hexagonal C2InSSc4 in No. 187, (11-20) slab, 6.7 Å thick film / PBEsol / surface energy γ 1.57 J/m^2
In3Al2NP4 in Cm, (010) surface, 5.9 Å film / r2SCAN / surface energy γ 0.91 J/m^2
Rb2Li2PbO4 in C2/m, (010) surface, 5.1 Å film / PBEsol / surface energy γ 1.01 J/m^2
monoclinic MoTi4 in No. 11, (010) slab, 8.7 Å thick film / HSE06 (remark: doubtful: it includes the strain energy of another functional's geometry) / surface energy γ 2.07 J/m^2
Ag3ZnIn8 in Pm-3m, (111) surface, 3.8 Å film / r2SCAN / surface energy γ 0.52 J/m^2
VO2 in I4/m, (100) surface, 15.0 Å film / r2SCAN / surface energy γ 0.55 J/m^2
orthorhombic BiClF2 in No. 63, (001) slab, 10.8 Å thick film / HSE06 / surface energy γ 0.21 J/m^2
trigonal AlAu6La2 in No. 164, (11-20) slab, 9.4 Å thick film / r2SCAN / surface energy γ 0.92 J/m^2
monoclinic Ag2AlMn2S6 in No. 12, (010) slab, 10.1 Å thick film / MACE-MPA-0 (machine-learned potential) / surface energy γ 0.41 J/m^2
FePd2Ni6 in C2/m, (010) surface, 5.3 Å film / MACE-MPA-0 (machine-learned potential) / surface energy γ 2.12 J/m^2
orthorhombic IrPTe in No. 29, (010) slab, 18.2 Å thick film / LDA (remark: doubtful: it includes the strain energy of another functional's geometry) / surface energy γ 1.11 J/m^2
tetragonal Ir4Sc3Ti in No. 123, (110) slab, 6.6 Å thick film / HISS (remark: doubtful: it includes the strain energy of another functional's geometry) / surface energy γ 2.31 J/m^2
rhombohedral CGe3Si6 in No. 160, (11-20) slab, 5.6 Å thick film / PBEsol (remark: doubtful: the cells may differ in a second way, such as a distortion that only some of them made, so their differences needn't come from the stated change) / surface energy γ 0.92 J/m^2
hexagonal CScSnZr in No. 186, (11-20) slab, 6.7 Å thick film / HSE06 (remark: doubtful: it includes the strain energy of another functional's geometry) / surface energy γ 1.88 J/m^2
monoclinic Ag5LaZn7 in No. 5, (100) slab, 4.6 Å thick film / PET-OMAD-S (machine-learned potential) / surface energy γ 1.16 J/m^2
monoclinic BaLa2O6Sn in No. 14, (001) slab, 13.1 Å thick film / HSE06 / surface energy γ 1.19 J/m^2
γ-TeO2 in P212121, (100) surface, 8.6 Å film / SG4 (remark: doubtful: it includes the strain energy of another functional's geometry) / surface energy γ 0.43 J/m^2
Zn2Ga2Al3 in C2/m, (100) surface, 17.1 Å film / HSE03 (remark: doubtful: it includes the strain energy of another functional's geometry) / surface energy γ 0.79 J/m^2
Y2Cu2GeSn in P3m1, (11-20) surface, 4.4 Å film / BEEF-vdW (remark: doubtful: it includes the strain energy of another functional's geometry) / surface energy γ 1.23 J/m^2
β-PbO2 in P42/mnm, (110) surface, 7.1 Å film / r2SCAN / surface energy γ 0.75 J/m^2
LaTi2Rh2 in I4/mmm, (100) surface, 6.4 Å film / HSE06 (remark: doubtful: it includes the strain energy of another functional's geometry) / surface energy γ 1.67 J/m^2
hexagonal Au2Bi3 in No. 194, (0001) slab, 6.7 Å thick film / MACE-MPA-0 (machine-learned potential) / surface energy γ 0.32 J/m^2
orthorhombic GeIrTi in No. 62, (001) slab, 7.3 Å thick film / PBEsol / surface energy γ 2.32 J/m^2
rhombohedral Sc2Y3 in No. 166, (11-20) slab, 5.1 Å thick film / LDA (remark: doubtful: it includes the strain energy of another functional's geometry) / surface energy γ 1.24 J/m^2
trigonal AlLaO6W in No. 149, (11-20) slab, 10.1 Å thick film / r2SCAN / surface energy γ 1.14 J/m^2
rhombohedral Na2O6TeTi in No. 148, (11-20) slab, 8.1 Å thick film / r2SCAN / surface energy γ 1.19 J/m^2
monoclinic CHf2N3Nb2 in No. 10, (110) slab, 10.7 Å thick film / PET-OMat-S (machine-learned potential) / surface energy γ 1.65 J/m^2
orthorhombic Co3FeGe in No. 63, (001) slab, 5.9 Å thick film / optB88-vdW (remark: doubtful: it includes the strain energy of another functional's geometry) / surface energy γ 2.09 J/m^2
RbCuCl3 in I4/mmm, (100) surface, 10.2 Å film / r2SCAN / surface energy γ 0.21 J/m^2
Heusler MgNi2Sb, (110) slab, 10.8 Å thick film / MACE-MPA-0 (machine-learned potential) / surface energy γ 0.70 J/m^2
delafossite AlCuO2 in No. 166, (11-20) slab, 5.7 Å thick film / r2SCAN+D3(BJ) / surface energy γ 1.73 J/m^2
orthorhombic AgCu3Ru2 in No. 38, (010) slab, 5.0 Å thick film / r2SCAN / surface energy γ 1.51 J/m^2